Calculated properties

Crystal  Space group  System  Method  Remark  EA [eV]
orthorhombic AgInSe2(100) slab  -  film thickness 3.7 Å  HSE06  -  3.43
Mg3N2  P63/mmc  (10-10) surface, 12.0 Å film  LDA  -  3.32
CaGeO3(11-20) slab  R-3  film thickness 7.7 Å  LDA  -  3.32
LuInI6  C2  sheet, 2 layers  rev-vdW-DF2  -  4.92
silver mercury indium sulfide (AgHg2InS4)  Cm  (010)-oriented surface, film thickness 8.2 Å  r2SCAN  -  4.28
CuInO3  R3m  (11-20) surface, 8.5 Å film  r²SCAN+D4  doubtful: the cells may differ in a second way, such as a distortion that only some of them made, so their differences needn't come from the stated change  5.65
SrTeF6(010) slab  C2/m  film thickness 9.5 Å  PBEsol  -  3.35
Y2GeCl2  R-3m  sheet, 3 layers  vdW-DF2  -  4.47
lithium barium gallium phosphide (LiBaGaP2)  C2/m  (100)-oriented surface, film thickness 5.4 Å  r²SCAN+D3(BJ)-ATM  -  2.53
Ga3NPSb(010) slab  Cm  film thickness 3.7 Å  HSE06  -  3.38
SbS2  C2/m  sheet, thickness 1 layer  HSE06+D3  -  3.74
cadmium tin selenide (CdSn5Se6)  C2/m  (010)-oriented surface, film thickness 12.5 Å  TM  -  3.81